Calculated properties

- SrAg2F8 [I422, #97]: r2SCAN + spin-orbit coupling spin-splitting energy ΔE (VB) 0.00 meV, CB spin splitting 0.00 meV